Hf₅MoN₆(101̄0) slab (space group P6̄2m), film 13.8 angstroms in thickness | HLE17 | density of states within about 0.2 eV of the Fermi energy 0.402 states/eV per atom
CoGa₂Al₆(101̄0) slab (space group P6̄2m), film 11.8 angstroms in thickness | hybrid DFT (HSE06) | density of states within about 0.2 eV of the Fermi energy 0.326 states/eV per atom
Fe₅Pt₄Pd(110) slab (space group P4/mmm), film 7.6 angstroms in thickness | hybrid DFT (HSE06) (remark: doubtful: the cells may be in different spin or electronic states, so their differences needn't come from the stated change) | density of states within about 0.2 eV of the Fermi energy 0.298 states/eV per atom | spin polarization near EF -30.36 % | highest spin moment of any atom 3.545 μB
CaPtGe(001) slab (space group P2₁/c), film 13.9 angstroms in thickness | r²SCAN+SOC | density of states within about 0.2 eV of the Fermi energy 0.470 states/eV per atom
ordered Ta₀.₅Nb₀.₅W(110) slab (space group P4/mmm), film 11.3 angstroms in thickness | DFT (LDA) | density of states within about 0.2 eV of the Fermi energy 0.800 states/eV per atom
Zr₃VS₈ (space group R3̄m), two-dimensional structure, N = 2 layers | DFT (PBEsol) | density of states within about 0.2 eV of the Fermi energy 0.385 states/eV per atom | spin polarization near EF 98.41 % | highest spin moment of any atom 1.006 μB
Cr₂ZrS₄(001) slab (space group C2/m), film 16.2 angstroms in thickness | hybrid DFT (HSE06) | density of states within about 0.2 eV of the Fermi energy 0.249 states/eV per atom | spin polarization near EF 47.72 % | highest spin moment of any atom 3.277 μB
NbRhAl₂(110) slab (space group P4/mmm), film 10.4 angstroms in thickness | hybrid DFT (HSE06) | density of states within about 0.2 eV of the Fermi energy 0.426 states/eV per atom
HfZr2NbN4 (space group P4/mmm), (110) surface, 11.2 Å film | hybrid DFT (HSE06) | density of states within about 0.2 eV of the Fermi energy 0.275 states/eV per atom
VTi₃C₃N(112̄0) slab (space group R3m), film 7.5 angstroms in thickness | hybrid DFT (HSE06) | density of states within about 0.2 eV of the Fermi energy 0.251 states/eV per atom
IrCoGe₂(110) slab (space group Fm3̄m), film 8.5 angstroms in thickness | hybrid DFT (HSE06) | density of states within about 0.2 eV of the Fermi energy 0.357 states/eV per atom | highest spin moment of any atom 1.848 μB
IrNiSi₄(112̄0) slab (space group R3̄m), film 3.9 angstroms in thickness | DFT (r2SCAN) | density of states within about 0.2 eV of the Fermi energy 0.409 states/eV per atom
RuCu, (112̄0) slab, ~8 Å thick | DFT (LDA) | density of states within about 0.2 eV of the Fermi energy 1.323 states/eV per atom
Zr₂NiCu(001) slab (space group P2₁/m), film 17.8 angstroms in thickness | hybrid DFT (HSE06) | density of states within about 0.2 eV of the Fermi energy 0.524 states/eV per atom
CaIr₂SiGe (space group P4/nmm) | DFT (LDA) | density of states within about 0.2 eV of the Fermi energy 0.483 states/eV per atom
LaAgAl₄Ge₂(101̄0) slab (space group R3̄m), film 4.9 angstroms in thickness | HISS | density of states within about 0.2 eV of the Fermi energy 0.477 states/eV per atom
Sc₅Ru₄In(101) slab (space group P4/mmm), film 12.6 angstroms in thickness | vdW-DF2 | density of states within about 0.2 eV of the Fermi energy 0.742 states/eV per atom
Be₂Hf(112̄0) slab (space group P6/mmm), film 11.3 angstroms in thickness | DFT (LDA) | density of states within about 0.2 eV of the Fermi energy 0.911 states/eV per atom
Pt₃Cu₂ (space group P3̄m1) | r²SCAN+SOC | density of states within about 0.2 eV of the Fermi energy 0.717 states/eV per atom
YbFeGe (space group C2/m) | DFT (PBEsol) (remark: doubtful) | density of states within about 0.2 eV of the Fermi energy 1.782 states/eV per atom
Pd₂NiTe₂(110) slab (space group Ibam), film 10.9 angstroms in thickness | hybrid DFT (HSE06) | density of states within about 0.2 eV of the Fermi energy 0.381 states/eV per atom
HgSnBi₂(110) slab (space group Fm3̄m), film 13.5 angstroms in thickness | r²SCAN+SOC (remark: doubtful) | density of states within about 0.2 eV of the Fermi energy 0.444 states/eV per atom
ScTiSi (space group P4/nmm) | WC | density of states within about 0.2 eV of the Fermi energy 0.885 states/eV per atom
Mo₅Al₃(001) slab (space group I4/mcm), film 8.8 angstroms in thickness | DFT (PBEsol) | density of states within about 0.2 eV of the Fermi energy 0.724 states/eV per atom
Ag₃Al₇ (space group C2/m) | r²SCAN-L | density of states within about 0.2 eV of the Fermi energy 0.321 states/eV per atom
ordered Ta₀.₅Nb₀.₅C(001) slab (space group I4₁/amd), film 8.9 angstroms in thickness | hybrid DFT (HSE06) | density of states within about 0.2 eV of the Fermi energy 0.255 states/eV per atom
FeBi₂ (space group I4/mcm) | DFT (r2SCAN) | density of states within about 0.2 eV of the Fermi energy 0.638 states/eV per atom | spin polarization near EF -49.46 % | highest spin moment of any atom 2.832 μB
BiSb2Te4 (space group R-3m) | BEEF-vdW (remark: doubtful) | density of states within about 0.2 eV of the Fermi energy 0.521 states/eV per atom
UCu₂Si₂(100) slab (space group I4/mmm), film 3.9 angstroms in thickness | PBEsol+SOC (remark: doubtful: differences from other cells or methods may come from unequal k-meshes, smearings or other settings) | density of states within about 0.2 eV of the Fermi energy 1.459 states/eV per atom | highest spin moment of any atom 2.114 μB | maximum on-site orbital magnetic moment (absolute value) 2.527 μB
MgCoGe(100) slab (space group P4/nmm), film 13.4 angstroms in thickness | DFT (PBEsol) | density of states within about 0.2 eV of the Fermi energy 0.776 states/eV per atom
YZr₂N₃ (space group I4/mmm) | DFT (PBEsol) | density of states within about 0.2 eV of the Fermi energy 0.266 states/eV per atom
Ni4ZnAl3 (space group P4/mmm) | SG4 | density of states within about 0.2 eV of the Fermi energy 0.440 states/eV per atom